Computed values

crystal & symmetry & case & theory & maximum displacement of a host atom from its unrelaxed position [Å] \\
\hline
SrIr2Si2 & I4/mmm & neutral Ir interstitial, 25-atom cell & r2SCAN meta-GGA & 0.528 \\
SrCuGa6 & P4/mmm & neutral point defect O(i), 32-atom simulation cell & r2SCAN meta-GGA & 0.367 \\
Ca5Ga2Al & Fmmm & neutral point defect He(i), 32-atom simulation cell & r2SCAN meta-GGA & 0.099 \\
ordered Si3.5Ge1.5C2 & R3 & neutral point defect V(Si) (next to 1 C), 42-atom simulation cell & r2SCAN meta-GGA & 0.339 \\
HfTaNbN3 & P3m1 & neutral point defect O(i), 48-atom simulation cell & r2SCAN meta-GGA & 0.139 \\
Rb2CuF5 & P4/mmm & neutral point defect Cu(i), 32-atom simulation cell & r2SCAN meta-GGA & 0.607 \\
Rb2KTeH & P4/mmm & neutral point defect K(i), 40-atom simulation cell & r2SCAN meta-GGA & 0.622 \\
YScCTe & P63mc & neutral point defect C(i), 32-atom simulation cell & r2SCAN meta-GGA & 0.695 \\
ordered Ge0.5Si0.5C & R3m & neutral point defect V(Si), 28-atom simulation cell & r²SCAN+D3(BJ) & 0.270 \\
KSrBrI2 & Cmcm & neutral point defect Sr(I), 30-atom simulation cell & r2SCAN meta-GGA & 0.590 \\
LaCu4P3 & P4/mmm & neutral point defect O(i), 32-atom simulation cell & r2SCAN meta-GGA & 0.575 \\
TiTa3O6 & R-3 & neutral point defect Ta(i), 40-atom simulation cell & r2SCAN meta-GGA & 2.525 \\
Ge3Sb2SeTe5 & Cm & neutral point defect Cu(i), 33-atom simulation cell & r²SCAN+rVV10 & 0.700 \\
Fr2ScInCl6 & Fm-3m & neutral Sc interstitial, 30-atom cell & r2SCAN meta-GGA & 0.892 \\
beta-manganese(IV) oxide & - & neutral point defect O(i), 24-atom simulation cell & DFT (PBEsol) & 0.347 \\
BaScCuTe3 & Cmcm & neutral point defect Sc(i), 36-atom simulation cell & r2SCAN meta-GGA & 0.319 \\
TiW2MoAl12 & Pmm2 & neutral O interstitial, 32-atom cell & r2SCAN meta-GGA & 0.407 \\
Pd4AuIn3 & P4/mmm & neutral point defect Au(Pd), 32-atom simulation cell & r2SCAN meta-GGA & 0.118 \\
GdAuCu4 & F-43m & neutral point defect C(i), 24-atom simulation cell & DFT (PBEsol) & 0.379 \\
NpNi2Si2 & I4/mmm & neutral point defect C(i), 40-atom simulation cell & DFT (PBEsol) & 0.533 \\
Hf2ZrNi4Sb4 & I-42m & neutral point defect Sb(i), 33-atom simulation cell & r2SCAN meta-GGA & 0.209 \\
LiSrCrF6 & P312 & neutral point defect V(F), 27-atom simulation cell & r2SCAN meta-GGA & 0.267 \\
Ba3Sc2TaO9 & P-3m1 & neutral Ta interstitial, 30-atom cell & r2SCAN meta-GGA & 0.990 \\
SrPd3Au2 & P6/mmm & neutral point defect Sr(i), 36-atom simulation cell & r2SCAN meta-GGA & 1.386 \\
BaPtBiO6 & P312 & neutral point defect Bi(i), 27-atom simulation cell & r2SCAN meta-GGA & 0.405 \\
Sn3GeSi10 & R3m & neutral point defect V(Sn) (site 1 of 3), 42-atom simulation cell & r2SCAN meta-GGA & 2.396 \\
CaPd4Al6 & P-6m2 & neutral point defect Al(i), 33-atom simulation cell & r2SCAN meta-GGA & 2.170 \\
BaMg2PtSi & I4mm & neutral Si interstitial, 25-atom cell & r2SCAN meta-GGA & 2.415 \\
Ga3Al5N7As & Cm & neutral Li interstitial, 32-atom cell & r2SCAN meta-GGA & 0.208 \\
Na2PdO3 & C2/m & neutral point defect Li(i), 36-atom simulation cell & r2SCAN meta-GGA & 0.387 \\
Ir4Rh5 & I4/mmm & neutral point defect O(i), 27-atom simulation cell & r2SCAN meta-GGA & 0.152 \\
La2ZrO5 & Cmcm & neutral point defect Li(i), 32-atom simulation cell & r2SCAN meta-GGA & 0.370 \\